We ran WC on NbVF6 (I4/mmm) (+3% biaxial strain in the (001) plane) and found that its net spin moment is 0.0 μB per atom.
When tetragonal LuZrTi2P2 (I4mm) is calculated with PET-OMat-S (machine-learned potential) (remark: without LO-TO splitting), the ω_max(Γ) is 335 cm-1.
When orthorhombic titanium(IV) fluoride (Fdd2) is calculated with AM05, the calculated E_g (direct) is 4.678 eV.
When tetragonal Ba2CuZnO4 (P4/mmm) is calculated with SevenNet-l3i5 (machine-learned potential), the V/N is 18 Å³ per atom.
We ran LDA (VWN) on FeMn (Pm-3m) and found that its net spin moment is 1.6 μB per atom.
When trigonal TlCdBiCl6 (P312) is calculated with PBEsol, the V/N is 31 Å³ per atom.
When orthorhombic ordered Mg0.5Cd0.25Zn0.25Te0.25Se0.75 (Pmm2) is calculated with r2SCAN, the maximum phonon frequency at Γ (simulation cell) is 293.3 cm-1 and the mixing enthalpy with respect to Pmm2 Mg2CdZnTe4 and Pmm2 Mg2CdZnSe4 is 6.975 meV/atom.
When Nb4Mn (I4/m) (+1% biaxial strain in the (001) plane) is calculated with PBEsol, the lowest Γ-point phonon frequency excluding acoustic modes (imaginary reported as negative) is 154.2 cm-1.